DFT results

Q: What does PBEsol give for ScZr2PdCu2Al3 (Amm2)?
A: The average DOS within approximately ±0.4 eV of the Fermi level is 0.663 states/eV per atom.

Q: What does r²SCAN give for monoclinic Bi2Au7AgIn4Sb2 (Cm)?
A: The average DOS within approximately ±0.4 eV of the Fermi level is 0.378 states/eV per atom.

Task: estimate the r²SCAN result for the point defect Zr_Ta in orthorhombic intermetallic TaCo5 (Cmmm) (substituted fraction x = 1/6).
Answer: average DOS within approximately ±0.4 eV of the Fermi level 0.711 states/eV per atom, spin polarization near EF -55.54 %, net magnetic moment of the simulation cell (spin only) 39.13 μB and maximum spin magnetic moment on a single atom 1.770 μB

Task: estimate the OFR2 result for Na substituting for Ba in cubic perovskite BaMoO3 (Pm-3m) (25% Na).
Answer: average DOS within approximately ±0.4 eV of the Fermi level 0.351 states/eV per atom

Task: estimate the HISS result for the point defect Bi_Co in D019 Co3W (P63/mmc) (substituted fraction x = 1/18) (remark: doubtful: the cells may be in different spin or electronic states, so their differences needn't come from the stated change).
Answer: average DOS within approximately ±0.4 eV of the Fermi level 0.361 states/eV per atom and spin polarization near EF 22.94 %

Task: estimate the HLE17 result for the point defect Cu_Au^{×} (next to 2 Au and 10 Cu) in triclinic intermetallic Au3Cu7 (P-1) (30 atoms per supercell).
Answer: average DOS within approximately ±0.4 eV of the Fermi level 0.242 states/eV per atom

Q: What does HSE03 give for the point defect Ag_Ir (next to 4 Ir and 4 Ni) in orthorhombic intermetallic La2Ir5Ni5 (Pmmm) (20% Ag substitution)?
A: The average DOS within approximately ±0.4 eV of the Fermi level is 0.688 states/eV per atom.

Q: What does HSE06 give for the point defect Rb_Cs in tetragonal CsAgCl3 (cesium silver chloride) (I4/mmm) (substituted fraction x = 1/6)?
A: The average DOS within approximately ±0.4 eV of the Fermi level is 0.060 states/eV per atom.

Q: What does HSE03 give for Sb substituting for Cr in Nb6MoCr (I4/mmm) (1 in 4)?
A: The average DOS within approximately ±0.4 eV of the Fermi level is 0.888 states/eV per atom.

Q: What does vdW-DF2 give for the point defect Si_Ni^{×} in tetragonal NiLaSiN (P4/nmm) (32 atoms per supercell)?
A: The average DOS within approximately ±0.4 eV of the Fermi level is 0.367 states/eV per atom.

Task: estimate the r2SCAN+D3(BJ) result for monoclinic Bi2Cu2LaS2O4 (C2/m).
Answer: average DOS within approximately ±0.4 eV of the Fermi level 0.358 states/eV per atom

Q: What does WC give for the point defect Pb_Au in L10 CuAu (substituted fraction x = 1/16) (remark: doubtful: it relaxed to a cell whose proportions differ from the given one's by over 8%)?
A: The average DOS within approximately ±0.4 eV of the Fermi level is 0.293 states/eV per atom.

Task: estimate the HISS result for the point defect Mn_V in orthorhombic Ti3VN4 (titanium vanadium nitride) (Cmmm) (substituted fraction x = 1/4) (remark: doubtful: the cell isn't fully relaxed).
Answer: average DOS within approximately ±0.4 eV of the Fermi level 0.185 states/eV per atom, spin polarization near EF -60.64 %, net magnetic moment of the simulation cell (spin only) 8.188 μB and maximum spin magnetic moment on a single atom 4.223 μB

Q: What does HISS give for the point defect Vac_Ta^{×} in orthorhombic intermetallic TaNb2W4Mo (Pmmm) (32 atoms per supercell)?
A: The average DOS within approximately ±0.4 eV of the Fermi level is 0.482 states/eV per atom.

Q: What does r²SCAN give for SrNbB4 (Cmmm)?
A: The average DOS within approximately ±0.4 eV of the Fermi level is 0.269 states/eV per atom.

Q: What does HSE06 give for the point defect Sb_i^{×} in tetragonal Au5SiSb (P4/mmm) (28 atoms per supercell)?
A: The average DOS within approximately ±0.4 eV of the Fermi level is 0.252 states/eV per atom.

Task: estimate the LDA result for trigonal intermetallic Pu2TaRh9 (P-3m1).
Answer: average DOS within approximately ±0.4 eV of the Fermi level 2.579 states/eV per atom

Task: estimate the r²SCAN result for rhombohedral intermetallic Pt16GaCu15 (R-3m).
Answer: average DOS within approximately ±0.4 eV of the Fermi level 0.469 states/eV per atom

Task: estimate the r²SCAN result for the point defect Mo_Ti^{×} in monoclinic Mo6Ti2CN3 (C2) (36 atoms per supercell).
Answer: average DOS within approximately ±0.4 eV of the Fermi level 0.443 states/eV per atom

Q: What does HSE06 give for IrRh2Al4 (Cmmm)?
A: The average DOS within approximately ±0.4 eV of the Fermi level is 0.285 states/eV per atom, the G_Hill is 84.42 GPa, the E_VRH is 220.0 GPa, the νH is 0.303, the longitudinal acoustic velocity (polycrystalline average) is 6.030 km/s and the speed of sound (shear waves, polycrystal) is 3.206 km/s.

Q: What does PBEsol give for LaScGa2 (Fm-3m)?
A: The average DOS within approximately ±0.4 eV of the Fermi level is 0.571 states/eV per atom.

Task: estimate the r2SCAN+D3(BJ) result for S substituting for Te (6-fold site) in Nb3Te4 (P63/m) (1 in 16).
Answer: average DOS within approximately ±0.4 eV of the Fermi level 0.388 states/eV per atom

Task: estimate the HISS result for cubic Hf3Zn3N (hafnium zinc nitride) (Fd-3m).
Answer: average DOS within approximately ±0.4 eV of the Fermi level 0.458 states/eV per atom

Task: estimate the PBEsol result for Sr4Ca4Mg3Ag (P1).
Answer: average DOS within approximately ±0.4 eV of the Fermi level 1.077 states/eV per atom

Q: What does PBEsol give for the point defect Vac_Pt^{×} (7-fold site) in monoclinic intermetallic Sr2CaPt8Pd (C2/m) (36 atoms per supercell)?
A: The average DOS within approximately ±0.4 eV of the Fermi level is 0.606 states/eV per atom.

Task: estimate the HSE12s result for β-AlCo.
Answer: average DOS within approximately ±0.4 eV of the Fermi level 0.249 states/eV per atom

Q: What does HSE12s give for the point defect Si_Al in hexagonal Sc4AlN3 (scandium aluminum nitride) (P63/mmc) (25% Si substitution)?
A: The average DOS within approximately ±0.4 eV of the Fermi level is 0.171 states/eV per atom.

Q: What does rev-vdW-DF2 give for the point defect Ca_Sr in orthorhombic intermetallic SrMgInAl2 (Imm2) (substituted fraction x = 1/9)?
A: The average DOS within approximately ±0.4 eV of the Fermi level is 0.282 states/eV per atom.

Task: estimate the r²SCAN result for orthorhombic GaZn3Ir2Fe4Ru2Ti4 (Fmm2) (remark: doubtful).
Answer: average DOS within approximately ±0.4 eV of the Fermi level 0.674 states/eV per atom, spin polarization near EF -57.95 % and maximum spin magnetic moment on a single atom 2.396 μB

Q: What does HSE06 give for the point defect Vac_Ba^{×} (13-fold site) in orthorhombic Ba4GaO (barium gallium oxide) (Pmn21) (24 atoms per supercell) (remark: doubtful: a label or description may not fit the structure that was computed)?
A: The average DOS within approximately ±0.4 eV of the Fermi level is 0.745 states/eV per atom.

Task: estimate the r²SCAN result for a neutral Sn vacancy (10-fold site) in Ni3Sn4 (R-3m) (28-atom cell).
Answer: average DOS within approximately ±0.4 eV of the Fermi level 0.433 states/eV per atom

Q: What does r²SCAN give for tetragonal intermetallic Ti2Nb2MoNi (P4mm)?
A: The average DOS within approximately ±0.4 eV of the Fermi level is 1.026 states/eV per atom and the formation energy referenced to the P4/mmm phases of Ti4MoNi and Nb4MoNi is -22.94 meV per atom.